Crystal & Space group & System & Functional & Remark & Result \\
\hline
Au₂CuSn₃ & P-3m1 & (10-10) surface, 3.7 Å thick film & vdW-DF-cx & - & average DOS within approximately ±0.2 eV of the Fermi level 0.494 states/eV per atom \\
TaP₄ & P4/mmm & - & PBE & - & average DOS within approximately ±0.2 eV of the Fermi level 0.401 states/eV per atom \\
Cu (copper) & - & (001) slab, ~11 Å thick, outermost Cu replaced by Pd & PW91 & - & average DOS within approximately ±0.2 eV of the Fermi level 0.518 states/eV per atom \\
PdSn & - & (100) slab, ~9 Å thick, outermost Sn replaced by Bi & PBE & - & average DOS within approximately ±0.2 eV of the Fermi level 0.544 states/eV per atom \\
NiSi (nickel monosilicide) & - & (100) slab, ~10 Å thick, outermost Si replaced by Ge & RPBE & - & average DOS within approximately ±0.2 eV of the Fermi level 0.422 states/eV per atom \\
1T-chromium ditelluride & P-3m1 & - & r2SCAN+rVV10 & - & average DOS within approximately ±0.2 eV of the Fermi level 0.435 states/eV per atom; Fermi-surface average of vF 6.158 10⁵ m/s; spin polarization P close to the Fermi level 29.57 %; largest local magnetic moment (spin contribution) 2.959 μ_B \\
NbMo & Cmmm & (010) surface, 11.5 Å thick film & AM05 & - & average DOS within approximately ±0.2 eV of the Fermi level 0.844 states/eV per atom \\
hexagonal close-packed aluminum & - & (0001) surface, 11.7 Å thick film & PBE & - & average DOS within approximately ±0.2 eV of the Fermi level 0.421 states/eV per atom \\
InSbTe₃ & R3m & atomically thin sheet, 2L & PBE+D3(BJ) & doubtful & average DOS within approximately ±0.2 eV of the Fermi level 0.114 states/eV per atom \\
Ag₃As (silver arsenide) & P6₃/mmc & - & PW91 & - & average DOS within approximately ±0.2 eV of the Fermi level 0.329 states/eV per atom \\
Co (cobalt) & Fm-3m & (001) surface, 8.7 Å thick film & LDA & - & average DOS within approximately ±0.2 eV of the Fermi level 1.272 states/eV per atom; spin polarization P close to the Fermi level -70.41 %; largest local magnetic moment (spin contribution) 1.781 μ_B \\
PdAgCuIn & P3m1 & (11-20) surface, 7.6 Å thick film & PW91 & doubtful & average DOS within approximately ±0.2 eV of the Fermi level 0.406 states/eV per atom \\